According to GW (G₀W₀@r²SCAN), Pb2CdSnS4 in R-3m has a computed band gap of 0.77 eV. According to BLYP, Ni<sub>7</sub>Cu<sub>2</sub> in P-62m, hexagonal has a density of states within about 0.2 eV of the Fermi level of 1.570 states/eV per atom, a spin polarisation near the Fermi level of -76.75 % and a largest spin moment on one atom of 0.666 μB.